MoIr2Si2 (#164) was studied in r²SCAN, where its formation energy equals -0.3 eV/atom.